Computed values

ZrTiVN3 [P312]
functional: PET-OMat-S (machine-learned potential)
ΔEf: -1.29 eV atom⁻¹

MgNi intermetallic [P4/mmm]
functional: r2SCAN
ΔEf: -0.09 eV atom⁻¹

Pb5S4Se [C2/m]
functional: PBEsol
ΔEf: -0.56 eV atom⁻¹

Fe2PtPd intermetallic [P4/mmm]
functional: SevenNet-l3i5 (machine-learned potential)
ΔEf: -0.19 eV atom⁻¹

La3Pb2Ga intermetallic [P-3m1]
functional: LDA
ΔEf: -0.56 eV atom⁻¹

Ba2MgAu [P4/mmm]
functional: r2SCAN+SOC
ΔEf: -0.39 eV atom⁻¹

AsClTe [P3m1]
functional: r2SCAN
remark: doubtful: it includes the strain energy of another functional's geometry
ΔEf: -0.36 eV atom⁻¹

ordered Cs2Te0.5Se0.5S2 [Cm]
functional: LDA
ΔEf: -0.94 eV atom⁻¹

LaYAl2 [Amm2]
functional: LDA
ΔEf: -0.37 eV atom⁻¹

TaMo5 intermetallic [Cmmm]
functional: RPA@r2SCAN
remark: doubtful: it includes the strain energy of another functional's geometry
ΔEf: -0.10 eV atom⁻¹

ordered Sn0.5Ge0.5As [Cm]
functional: optB88-vdW
ΔEf: -0.04 eV atom⁻¹

copper germanium telluride [Imm2]
functional: PET-OMat-S (machine-learned potential)
ΔEf: -0.10 eV atom⁻¹
lab value: Cu2GeTe3 (phase not stated): formation enthalpy -92 kJ/mol (298 K, EMF)

Ta2W3Mo4 intermetallic [P-3m1]
functional: HSE06
remark: doubtful: it includes the strain energy of another functional's geometry
ΔEf: -0.14 eV atom⁻¹

BiNbSi [P4/nmm]
functional: BLYP
ΔEf: 0.01 eV atom⁻¹

Ti3RePd2 intermetallic [P4/mmm]
functional: HSE06
ΔEf: -0.62 eV atom⁻¹

calcium gold antimonide Ca2AuSb [Fm-3m]
functional: LDA
ΔEf: -0.96 eV atom⁻¹